DFT results

Q: What does PBEsol on HSE06 geometries give for the Li–vacancy complex (Li_Ga–V_N) in GaN (charge 0, spin 1/2, about Cs symmetry, nucleus: Ga with 3 N at 1.90 to 1.91 Å, with the most spin, mean of 2 alike) (remark: this charge is never the stable one; the isotropic part lacks core polarization)?
A: The isotropic ⁶⁹Ga hyperfine coupling a is 221 MHz and the axial ⁶⁹Ga hyperfine coupling b (A∥ = a + 2b) is 35.1 MHz.

Q: What does DD-PBE0 on HSE06 geometries give for the Ca–vacancy complex (Ca_Ga–V_O) in monoclinic Ga2O3 (charge +3, spin 1, on the Ga site with 4 O at a mean 1.84 Å and the O site with 3 Ga at a mean 1.91 Å, about C1 symmetry, nucleus: Ga with 4 O at 1.81 to 1.91 Å, 1.91 Å from the atom with the most spin, mean of 2 alike) (remark: the isotropic part lacks core polarization)?
A: The isotropic ⁶⁹Ga hyperfine coupling a is -36.9 MHz and the axial ⁶⁹Ga hyperfine coupling b (A∥ = a + 2b) is -0.58 MHz.